Q: What does PBE give for monoclinic TiNb2TaO8 in #6?
A: The formation energy is -2.7 eV per atom.

Task: estimate the r2SCAN result for InAlO3 in R3c (remark: doubtful: it includes the strain energy of another functional's geometry).
Answer: formation energy -2.6 eV per atom

Q: What does RPBE give for tetragonal ordered PbZr0.5Hf0.5O3 in #123?
A: The formation energy is -2.4 eV per atom.

Q: What does PBEsol give for cubic KLaTi2O6 in #225?
A: The formation energy is -3.1 eV per atom.

Q: What does PBE give for tetragonal lanthanum tetraboride in #127 (remark: doubtful: it includes the strain energy of another functional's geometry)?
A: The formation energy is -0.5 eV per atom.

Q: What does PET-OMAD-S (machine-learned potential) give for tetragonal BaGa2 in #129?
A: The formation energy is -0.5 eV per atom.

Q: What does PBE+U give for trigonal NaMnInF6 in #150?
A: The formation energy is -2.9 eV per atom.

Q: What does rev-vdW-DF2 give for orthorhombic TaSiC2 in #25?
A: The formation energy is 0.4 eV per atom.

Q: What does PET-OMat-S (machine-learned potential) give for MgCd4S5 in I-4m2?
A: The formation energy is -0.8 eV per atom.

Task: estimate the LAK result for Ba2LaTaO6 in P4/mmm.
Answer: formation energy -3.2 eV per atom

Q: What does PET-OMat-S (machine-learned potential) give for cubic RuWNiAl in #216?
A: The formation energy is 0.0 eV per atom.

Task: estimate the r2SCAN result for rock-salt SnAs in Fm-3m.
Answer: formation energy -0.1 eV per atom